orthorhombic thallium gallium chloride TlGaCl4 (space group Pnma); r²SCAN+SOC; spin-splitting energy ΔE (VB): 0.00 meV; VB spin-splitting coefficient α: 0.00 eV Å; spin splitting of the conduction band: 0.00 meV; conduction-band spin-splitting constant α: 0.00 eV Å
isokite (CaMg(PO4)F); r²SCAN+SOC; spin-splitting energy ΔE (VB): 0.00 meV; VB spin-splitting coefficient α: 0.00 eV Å; spin splitting of the conduction band: 0.00 meV; conduction-band spin-splitting constant α: 0.00 eV Å
C26H34N2O4 (space group P1); r²SCAN+SOC; spin-splitting energy ΔE (VB): 1 meV; spin splitting of the conduction band: 0.00 meV
monoclinic sodium copper bromide NaCuBr4 (space group P2_1/c); r²SCAN+SOC; spin-splitting energy ΔE (VB): 0.00 meV; VB spin-splitting coefficient α: 0.00 eV Å; spin splitting of the conduction band: 0.00 meV; conduction-band spin-splitting constant α: 0.00 eV Å
triclinic C20H14SSe (space group P-1); r²SCAN+SOC; spin-splitting energy ΔE (VB): 0.00 meV; VB spin-splitting coefficient α: 0.00 eV Å; spin splitting of the conduction band: 0.00 meV; conduction-band spin-splitting constant α: 0.00 eV Å
orthorhombic strontium bismuth copper sulfide SrBiCuS3 (space group Cmcm); r²SCAN+SOC; spin-splitting energy ΔE (VB): 0.00 meV; VB spin-splitting coefficient α: 0.00 eV Å; spin splitting of the conduction band: 0.00 meV; conduction-band spin-splitting constant α: 0.00 eV Å
monoclinic K2LiAsO4 (space group C2/m); r²SCAN+SOC; spin-splitting energy ΔE (VB): 0.00 meV; VB spin-splitting coefficient α: 0.00 eV Å; spin splitting of the conduction band: 0.00 meV; conduction-band spin-splitting constant α: 0.00 eV Å
tetragonal sodium lead rhodium fluoride NaPbRhF6 (space group P4_2nm); r²SCAN+SOC; spin-splitting energy ΔE (VB): 93 meV; spin splitting of the conduction band: 110 meV
rhombohedral Cu3VTeS3 (space group R3m); r²SCAN+SOC; spin-splitting energy ΔE (VB): 0.00 meV; spin splitting of the conduction band: 0.00 meV
orthorhombic intermetallic Rb2NaGaBi2 (space group Ibam); r²SCAN+SOC; spin-splitting energy ΔE (VB): 0.00 meV; VB spin-splitting coefficient α: 0.00 eV Å; spin splitting of the conduction band: 0.00 meV; conduction-band spin-splitting constant α: 0.00 eV Å
tetragonal CaMg3GeN4 (space group I4_1/a); r²SCAN+SOC; spin-splitting energy ΔE (VB): 0.00 meV; VB spin-splitting coefficient α: 0.00 eV Å; spin splitting of the conduction band: 0.00 meV; conduction-band spin-splitting constant α: 0.00 eV Å
Li3Sc2(PO4)3 (space group P21/c); r²SCAN+SOC; spin-splitting energy ΔE (VB): 0.00 meV; VB spin-splitting coefficient α: 0.00 eV Å; spin splitting of the conduction band: 0.00 meV; conduction-band spin-splitting constant α: 0.00 eV Å
rhombohedral Sr3AgSbO6 (space group R-3c); r²SCAN+SOC; spin-splitting energy ΔE (VB): 0.00 meV; VB spin-splitting coefficient α: 0.00 eV Å; spin splitting of the conduction band: 0.00 meV; conduction-band spin-splitting constant α: 0.00 eV Å
cubic francium lithium bismuth bromide Fr2LiBiBr6 (space group Fm-3m); r²SCAN+SOC; spin-splitting energy ΔE (VB): 0.00 meV; VB spin-splitting coefficient α: 0.00 eV Å; spin splitting of the conduction band: 0.00 meV; conduction-band spin-splitting constant α: 0.00 eV Å
monoclinic TlIrP2S7 (space group C2); r²SCAN+SOC; spin-splitting energy ΔE (VB): 250 meV; spin splitting of the conduction band: 74 meV; conduction-band spin-splitting constant α: 0.58 eV Å
triclinic mercury gallium chloride HgGaCl4 (space group P-1); r²SCAN+SOC; spin-splitting energy ΔE (VB): 0.00 meV; VB spin-splitting coefficient α: 0.00 eV Å; spin splitting of the conduction band: 0.00 meV; conduction-band spin-splitting constant α: 0.00 eV Å
C13H11NO5 (space group P-1); r²SCAN+SOC; spin-splitting energy ΔE (VB): 0.00 meV; VB spin-splitting coefficient α: 0.00 eV Å; spin splitting of the conduction band: 0.00 meV; conduction-band spin-splitting constant α: 0.00 eV Å
orthorhombic BaSnOTe (space group Pnma); r²SCAN+SOC; spin-splitting energy ΔE (VB): 0.00 meV; VB spin-splitting coefficient α: 0.00 eV Å; spin splitting of the conduction band: 0.00 meV; conduction-band spin-splitting constant α: 0.00 eV Å
CsGaZrBr6 (space group P-31c); r²SCAN+SOC; spin-splitting energy ΔE (VB): 0.00 meV; VB spin-splitting coefficient α: 0.00 eV Å; spin splitting of the conduction band: 0.00 meV; conduction-band spin-splitting constant α: 0.00 eV Å
monoclinic C9H6Cd2Cl3N7 (space group P2_1); r²SCAN+SOC; spin-splitting energy ΔE (VB): 1 meV; spin splitting of the conduction band: 0.00 meV
rhombohedral strontium cadmium uranium oxide SrCd2UO6 (space group R3); r²SCAN+SOC; spin-splitting energy ΔE (VB): 78 meV; VB spin-splitting coefficient α: 0.34 eV Å; spin splitting of the conduction band: 18 meV; conduction-band spin-splitting constant α: 0.06 eV Å
rhombohedral lithium yttrium hafnium selenide Li3Y3HfSe8 (space group R-3m); r²SCAN+SOC; spin-splitting energy ΔE (VB): 0.00 meV; VB spin-splitting coefficient α: 0.00 eV Å; conduction-band split-off energy: 0.075 eV; spin splitting of the conduction band: 0.00 meV; conduction-band spin-splitting constant α: 0.00 eV Å
orthorhombic SrYAuTeSe2 (space group Cmcm); r²SCAN+SOC; spin-splitting energy ΔE (VB): 0.00 meV; VB spin-splitting coefficient α: 0.00 eV Å; spin splitting of the conduction band: 0.00 meV; conduction-band spin-splitting constant α: 0.00 eV Å
orthorhombic Ba5(BO3)3(CN) (space group C222_1); r²SCAN+SOC; spin-splitting energy ΔE (VB): 0.00 meV; spin splitting of the conduction band: 16 meV